First-principles data

## HfTiMo2N2 (Imma)
DFT (r2SCAN) results
density: 9.866 g/cm³
mean distance to the nearest neighbour: 2.150 Å
lattice constant a: 4.424 Å
lattice constant b: 4.426 Å
lattice constant c: 15.34 Å
mean distance from Hf to its 5 nearest neighbours: 2.213 Å

## (110)-oriented Ag1 In1 Pt1 Sc1 surface (#216), 4.7 Å thin film
DFT (r2SCAN) results
work function: 4.16 eV

## B3 Fe1 Mn1 (#63)
DFT (PBEsol) results
density of states within about 0.2 eV of the Fermi level: 0.537 states/eV per atom
spin polarisation near the Fermi level: -25.77 %
shear modulus (Hill average): 177.2 GPa
Young's modulus (Hill average): 441.5 GPa
largest spin moment on one atom: 1.566 μB
Poisson's ratio (Hill average): 0.246

## Ag3 Cu1 P4 Se4 (#6)
HSEsol results
theoretical band gap: 0.00 eV

## I1 Mo3 S3 (#148)
DFT (r2SCAN) results
lattice constant a: 9.744 Å
lattice constant c: 10.53 Å
experiment: a = 9.64, c = 10.44 Å

## Cu4 Mo1 Pt5 (#123)
HSEsol results
theoretical band gap: 0.00 eV

## TiS (titanium monosulphide) (#194), Zr_Ti, 1 out of 18
hybrid DFT (HSE06) results
density of states within about 0.4 eV of the Fermi level: 0.373 states/eV per atom

## V6ZnHgN (I4/mmm)
SevenNet-0 (machine-learned potential) results
bulk modulus: 165 GPa

## NiAs-type magnesium telluride (#194), Ge_Mg, 1 out of 24
DFT (PBEsol) results
lattice constant a: 4.178 Å
lattice constant c: 6.826 Å
mean distance from the doped site to its 6 nearest neighbours: 2.962 Å
change in volume per atom: 0.166 %

## (100)-oriented Au1 Hf1 Ta1 surface (#129), 8.6 Å thin film
r²SCAN+SOC results
remark: doubtful: it includes the strain energy of another functional's geometry
surface energy: 2.32 J/m2

## PdAgSn2 (P-3m1), (10-10) surface, 10.8 Å film
DFT (r2SCAN) results
theoretical band gap: 0.00 eV

## O6 Ru1 Sn1 Sr2 (#12)
DFT (PBEsol) results
magnetic moment: 0.20 μB/atom

## Cl6 Li1 Rb1 Te1 (#149), neutral Rb_i, 27-atom supercell, referenced to the pure elements
DFT (r2SCAN) results
formation energy: -1.51 eV

## (11-20)-oriented Cs5 Cu1 Sb2 surface (#166), 12.7 Å thin film
HSE03 results
electron affinity: 1.49 eV

## Ba2 O3 Zn1 (#15), Ge_Zn, 1 out of 4
MACE-MPA-0 (machine-learned potential) results
substitution energy: 0.59 eV

## (101)-oriented Fe4 Ru1 Zr5 surface (#123), 9.3 Å thin film
DFT (PBEsol) results
mean distance to the nearest neighbour: 2.629 Å
distance between the film's outermost nuclei: 8.570 Å
shortest distance between two atoms: 2.551 Å